rev-vdW-DF2//r²SCAN+rVV10 gives the reaction SiPh(OMe)3 → SiPh(OMe)2* + OMe* (SiPh(OMe)3 = trimethoxy(phenyl)silane) on amorphous HfO₂ with 6.7×10¹⁴ OH/cm² (simulation cell cross-section 1.19 nm²) (remark: r2SCAN+rVV10 missed its lab check on barriers; a lower path may exist; a proton moves first, over the path's highest saddle; one patch of a glass that a learned potential made) a transition-state energy of a proton's move on adsorption (relative to the separated reactants) of -0.88 eV.
r²SCAN+rVV10 predicts that the reaction N-H* + MoCl5 → N-MoCl4* + HCl on AlN(0001) with three NH₂ and one NH₃ per four surface Al atoms (simulation cell cross-section 1.00 nm²) (remark: this method missed its lab check on barriers; a lower path may exist; a proton moves first, over the path's highest saddle; the polar slab has an unscreened field) has a transition-state energy of a proton's move on adsorption (relative to the separated reactants) of -0.19 eV.
ωB97M-V//r²SCAN+rVV10 gives the reaction O-H* + MoOCl4 → O-MoOCl3* + HCl on amorphous Ta₂O₅ with 4.7×10¹⁴ OH/cm² (simulation cell cross-section 1.27 nm²) (remark: r2SCAN+rVV10 missed its lab check on barriers; a lower path may exist; a proton moves first, over the path's highest saddle; one patch of a glass that a learned potential made; the slab has a lower form) a transition-state energy of a proton's move on adsorption (relative to the separated reactants) of -1.19 eV.